| Compound | Symmetry | Method | c44 [GPa] | νH | Longitudinal sound velocity vl (polycrystalline) [km/s] | Aggregate shear-wave velocity VS [km/s] | Debye temperature from elastic wave velocities [K] | lab value |
|---|---|---|---|---|---|---|---|---|
| MgSiO3 | R32, No. 155 | PET-OMAD-S (machine-learned potential) | 126.5 | 0.253 | 9.898 | 5.693 | 913.8 | MgSiO3 (bridgmanite, Pnma): longitudinal speed of sound 10.94 km/s; MgSiO3 (enstatite, Pbca): Poisson's ratio 0.22; MgSiO3 (perovskite, Pnma): transverse speed of sound 6.69 km/s (298 K, isotropic average); MgSiO3 (phase not stated): Debye temperature 710 K |